DFT results

Formula; Symmetry; Case; Functional; Remark; Result
Mo4ZrN4; I4/m, #87; -; r²SCAN; -; electronic DOS in a window of about ±0.2 eV centered on the Fermi energy 0.435 states/eV per atom
HfZrO; P3m1, #156; [0001], [1-100] shear strain component = +2.4%; WC; -; "electronic DOS in a window of about ±0.2 eV centered on the Fermi energy 0.282 states/eV per atom; average band velocity magnitude at EF 5.443 10⁵ m/s"
TaRuCo; P63/mmc; at 6 GPa; SG4; -; electronic DOS in a window of about ±0.2 eV centered on the Fermi energy 0.643 states/eV per atom
LaCoNiAs2; I-4m2; -1% uniaxial strain along [001]; GGA-PBEsol; -; "electronic DOS in a window of about ±0.2 eV centered on the Fermi energy 0.880 states/eV per atom; DOS spin polarization near EF -41.01 %; largest single-site spin moment (m_max) 0.476 μ_B; E(ε) − E(0) 0.184 meV per atom; uniaxial stress σ (positive in tension) -0.730 GPa"
bcc Nb; -; -2% equibiaxial strain in (001); vdW-DF-cx; -; "electronic DOS in a window of about ±0.2 eV centered on the Fermi energy 1.495 states/eV per atom; average band velocity magnitude at EF 5.649 10⁵ m/s; E(ε) − E(0) 11.69 meV per atom; half-trace of the in-plane stress tensor (compression negative) -5.840 GPa"
TaPd2Ni; P4/mmm; -2.4% biaxial strain in the (001) plane; WC; -; "electronic DOS in a window of about ±0.2 eV centered on the Fermi energy 1.738 states/eV per atom; average band velocity magnitude at EF 1.733 10⁵ m/s; largest single-site spin moment (m_max) 0.000 μ_B; DOS spin polarization near EF 15.16 %"
NbWSSe3; P3m1, #156; -; GFN1-xTB (tight binding); doubtful: it relaxed to a cell whose proportions differ from the given one's by over 8%; electronic DOS in a window of about ±0.2 eV centered on the Fermi energy 0.804 states/eV per atom
BaLaTi2O6; P4/mmm, #123; -; r²SCAN; -; electronic DOS in a window of about ±0.2 eV centered on the Fermi energy 0.273 states/eV per atom
Pt2Mo-type MoNi2; -; -; DFT-LDA; -; "electronic DOS in a window of about ±0.2 eV centered on the Fermi energy 0.716 states/eV per atom; average band velocity magnitude at EF 3.855 10⁵ m/s"
antiperovskite Co3InN; -; at the lattice parameters of Co3PdN; r²SCAN; -; "electronic DOS in a window of about ±0.2 eV centered on the Fermi energy 0.319 states/eV per atom; DOS spin polarization near EF -50.83 %; largest single-site spin moment (m_max) 1.106 μ_B"
Rh3In; I4/mmm, #139; -; rev-vdW-DF2; -; "electronic DOS in a window of about ±0.2 eV centered on the Fermi energy 1.086 states/eV per atom; average band velocity magnitude at EF 1.900 10⁵ m/s"
W2SiGe3; C2, #5; at the lattice parameters of Ti2SiGe3; SCAN; -; electronic DOS in a window of about ±0.2 eV centered on the Fermi energy 0.367 states/eV per atom
Ge2N2S; I4/mmm, #139; -; GGA-PBEsol; -; electronic DOS in a window of about ±0.2 eV centered on the Fermi energy 0.391 states/eV per atom
AgHfPd2; P4/mmm, #123; -; HSEsol; -; "electronic DOS in a window of about ±0.2 eV centered on the Fermi energy 0.247 states/eV per atom; average band velocity magnitude at EF 8.291 10⁵ m/s"
VCrNi8; P4/m, #83; -2.4% equibiaxial strain in (001); HSE; -; "electronic DOS in a window of about ±0.2 eV centered on the Fermi energy 0.630 states/eV per atom; E(ε) − E(0) 8.912 meV per atom; half-trace of the in-plane stress tensor (compression negative) -5.851 GPa"
ScRhCuMg; F-43m; -; GGA-PBEsol; -; "electronic DOS in a window of about ±0.2 eV centered on the Fermi energy 0.634 states/eV per atom; average band velocity magnitude at EF 4.908 10⁵ m/s; G_Hill 35.46 GPa; VRH Young's modulus 96.25 GPa; single-crystal elastic constant C11 136.4 GPa; single-crystal elastic constant C12 100.1 GPa"
CuAsS; P-3m1, #164; -2.4% (10-10) biaxial strain, out-of-plane dimension fixed; GGA-PBEsol; -; "electronic DOS in a window of about ±0.2 eV centered on the Fermi energy 0.253 states/eV per atom; E(ε) − E(0) 13.04 meV per atom; half-trace of the in-plane stress tensor (compression negative) -4.987 GPa"
Nb5Hf; C2/m; -1.5% uniaxial strain along [100]; r²SCAN+SOC; -; electronic DOS in a window of about ±0.2 eV centered on the Fermi energy 1.384 states/eV per atom
Sc2NbZn; P4/mmm; -2.4% biaxial strain in the (100) plane; r²SCAN; -; "electronic DOS in a window of about ±0.2 eV centered on the Fermi energy 0.801 states/eV per atom; average band velocity magnitude at EF 3.360 10⁵ m/s; E(ε) − E(0) 12.86 meV per atom; half-trace of the in-plane stress tensor (compression negative) -4.374 GPa"
AgGaSSe; R3m, #160; -; rVV10; -; electronic DOS in a window of about ±0.2 eV centered on the Fermi energy 0.562 states/eV per atom
Ba2AuCuP2; P-6m2; -; GGA-PBEsol; -; "electronic DOS in a window of about ±0.2 eV centered on the Fermi energy 0.182 states/eV per atom; G_Hill 36.06 GPa; VRH Young's modulus 91.91 GPa; single-crystal elastic constant C11 126.3 GPa; single-crystal elastic constant C12 47.51 GPa; single-crystal elastic constant C13 44.13 GPa"
CaBi2; P2_1/m, #11; at the lattice parameters of CaSb2; AM05; -; electronic DOS in a window of about ±0.2 eV centered on the Fermi energy 0.315 states/eV per atom
MoAg; P2_1/m, #11; -; HSE; -; electronic DOS in a window of about ±0.2 eV centered on the Fermi energy 0.372 states/eV per atom
Sc2HfSe4; Cmmm, #65; -; GGA-PBEsol; -; "electronic DOS in a window of about ±0.2 eV centered on the Fermi energy 0.458 states/eV per atom; G_Hill 45.73 GPa; VRH Young's modulus 112.3 GPa; VRH Poisson's ratio 0.228; longitudinal sound speed in the polycrystalline material 4.494 km s⁻¹; polycrystalline shear wave velocity 2.666 km s⁻¹"
CrAsS4; C2/m, #12; -; MS-PBEl; -; "electronic DOS in a window of about ±0.2 eV centered on the Fermi energy 0.372 states/eV per atom; DOS spin polarization near EF 56.73 %; largest single-site spin moment (m_max) 2.721 μ_B"
MgY2S3; P-3m1, #164; -; DFT-LDA; -; electronic DOS in a window of about ±0.2 eV centered on the Fermi energy 0.265 states/eV per atom
HfNiCuIn; F-43m, #216; -2% equibiaxial strain in (001); MS0; -; "electronic DOS in a window of about ±0.2 eV centered on the Fermi energy 0.399 states/eV per atom; average band velocity magnitude at EF 4.530 10⁵ m/s; E(ε) − E(0) 5.466 meV per atom; half-trace of the in-plane stress tensor (compression negative) -3.125 GPa"
Hf2CrN; Immm, #71; at the lattice parameters of Hf2TiN; GGA-PBEsol; -; "electronic DOS in a window of about ±0.2 eV centered on the Fermi energy 0.754 states/eV per atom; average band velocity magnitude at EF 2.532 10⁵ m/s; DOS spin polarization near EF 27.96 %; largest single-site spin moment (m_max) 1.777 μ_B"
Mg2LaZn2; I4/mmm, #139; -3% equibiaxial strain in (110); TM; -; "electronic DOS in a window of about ±0.2 eV centered on the Fermi energy 0.855 states/eV per atom; half-trace of the in-plane stress tensor (compression negative) -3.350 GPa"
LaFeCo2; R-3m, #166; -; optB86b-vdW; -; "electronic DOS in a window of about ±0.2 eV centered on the Fermi energy 1.213 states/eV per atom; average band velocity magnitude at EF 2.229 10⁵ m/s; DOS spin polarization near EF -25.78 %; largest single-site spin moment (m_max) 2.063 μ_B"
Ru5Cu; P-62m, #189; -; r²SCAN+SOC; -; electronic DOS in a window of about ±0.2 eV centered on the Fermi energy 0.840 states/eV per atom
InSn2; Pnnm, #58; at the lattice parameters of AuSn2; r²SCAN-L; doubtful; electronic DOS in a window of about ±0.2 eV centered on the Fermi energy 0.581 states/eV per atom